Computed values

| formula | space group | case | functional | remark | result |
|---|---|---|---|---|---|
| GaAs | F-43m | Fe-on-Ga substitution at the As-core perfect 60° dislocation, Burgers vector 1/2⟨110⟩, line along ⟨110⟩, glide plane (111), core structure: glide set, with a 5/7 ring and a single period, one defect per 16.0 Å of line | r2SCAN meta-GGA | this method missed its lab check in Si; includes the potential of a charged line, which depends on the cell | dislocation binding energy for a Fermi level 0.16 eV above the valence band maximum, positive if attractive 0.60 eV; dislocation binding energy for a Fermi level 0.72 eV above the valence band maximum, positive if attractive 0.33 eV |
| GaSb | F-43m | C substituting for Sb at the Ga core of a 30° Shockley partial, Burgers vector 1/6⟨112⟩, line along ⟨110⟩, glide plane (111), core structure: glide set, with its core atoms paired along the line, one defect per 17.3 Å of line | dielectric-dependent r²SCAN hybrid on r²SCAN geometries | the same calculation in r2SCAN missed its lab check in Si; includes the potential of a charged line, which depends on the cell; an electronic state is unsure | binding energy to the dislocation in charge state -1 (positive = attractive) 0.30 eV |
| Si | Fd-3m | W on Si's site at the Frank partial of interstitial type, Burgers vector 1/3⟨111⟩, line along ⟨110⟩, fault plane (111), core structure: 5/7 ring, with every atom fourfold, one defect per 15.4 Å of line | r2SCAN meta-GGA | this method missed its lab check | dislocation binding energy for a Fermi level 0.16 eV above the valence band maximum, positive if attractive 1.52 eV; dislocation binding energy for a Fermi level 0.42 eV above the valence band maximum, positive if attractive 1.52 eV |
| BN | F-43m | Si_B at the perfect screw dislocation, Burgers vector 1/2⟨110⟩, line along ⟨110⟩, lowest-energy core found, one defect per 10.2 Å of dislocation line | HSE06 on r²SCAN geometries | the same calculation in r2SCAN missed its lab check in Si | binding energy to the dislocation in charge state +1 (positive = attractive) 1.01 eV |
| Ni | Fm-3m | Rh_Ni at the 1/2⟨110⟩ edge dislocation, b = 1/2⟨110⟩, line direction ⟨112⟩, slip plane (111), defect spacing of 8.7 Å along the line | r²SCAN on RPBE geometries | this method missed its lab check | dislocation binding energy E_b (E_b > 0 means attraction) 0.27 eV |
| AlAs | F-43m | Be on Al's site at the Al core of the 90° Shockley partial, Burgers vector 1/6⟨112⟩, line along ⟨110⟩, glide plane (111), core structure: glide set, with the double-period reconstruction, one defect per 16.1 Å of line | HSE06 on r²SCAN geometries | the same calculation in r2SCAN missed its lab check in Si; includes the potential of a charged line, which depends on the cell | segregation energy from the bulk (charge state -1) to the dislocation core (charge state +1), Fermi level at mid-gap, sign chosen so that positive means attraction 0.82 eV; binding energy to the dislocation in charge state -1 (positive = attractive) -0.26 eV |
| BAs | F-43m | interstitial Be at the As core of the 30° Shockley partial, Burgers vector 1/6⟨112⟩, line along ⟨110⟩, glide plane (111), core structure: glide set, with its core atoms paired along the line, one defect per 13.5 Å of line | r2SCAN meta-GGA | this method missed its lab check in Si | binding energy to the dislocation in charge state 0 (positive = attractive) 2.98 eV |
| W | Im-3m | Sc solute substituting for W at the 71° mixed dislocation with Burgers vector 1/2⟨111⟩, b = 1/2⟨111⟩, line direction ⟨111⟩, slip plane (110), defect spacing of 8.2 Å along the line | r²SCAN on PBEsol geometries | this method missed its lab check | dislocation binding energy E_b (E_b > 0 means attraction) 0.83 eV |
| Ge | Fd-3m | interstitial nitrogen atom at a pure-edge Lomer dislocation, Burgers vector 1/2⟨110⟩, line along ⟨110⟩, glide plane (001), core structure: 5/7 ring, one defect per 16.1 Å of line | HSE06 on r²SCAN geometries | the same calculation in r2SCAN missed its lab check in Si; may be much too strong, as the cell's other dislocations add to the shear; an electronic state is unsure; the crystal between the cell's cores is strongly sheared | binding energy to the dislocation in charge state +1 (positive = attractive) 1.46 eV; binding energy to the dislocation in charge state -1 (positive = attractive) 1.81 eV |
| GaN | P63mc | Ca on Ga's site at the perfect basal screw dislocation, Burgers vector 1/3⟨11-20⟩, line along ⟨11-20⟩, core structure: shuffle set, in the middle of a six-membered ring, one defect per 12.7 Å of line | HSE06 on r²SCAN geometries | the same calculation in r2SCAN missed its lab check in Si | binding energy to the dislocation in charge state -1 (positive = attractive) 1.76 eV; binding energy to the dislocation in charge state 0 (positive = attractive) 1.99 eV |
| Au | Fm-3m | substitutional Pd (Au site) at the 1/2⟨110⟩ dislocation of 60° character, b = 1/2⟨110⟩, line direction ⟨110⟩, slip plane (111), defect spacing of 8.7 Å along the line | r²SCAN on PBEsol geometries | this method missed its lab check in other metals; only the best place tried, as it's hardly bound or is repelled | dislocation binding energy E_b (E_b > 0 means attraction) 0.02 eV |
| SiC | P63mc | oxygen interstitial at an a-type edge dislocation threading along [0001], 4H crystal, dislocation running along [0001], b = 1/3⟨11-20⟩, plane of glide (1-100), energetically preferred core of those found, line coverage of one defect per 10.1 Å | r2SCAN meta-GGA | this method missed its lab check in Si; the clean core has a lower form, which was corrected for; may not be converged with the cell's size; a better reconstructed core would probably bind less | segregation energy from the bulk (charge state 0) to the dislocation core (charge state +1), Fermi level at mid-gap, sign chosen so that positive means attraction 6.57 eV; binding energy to the dislocation in charge state 0 (positive = attractive) 6.59 eV |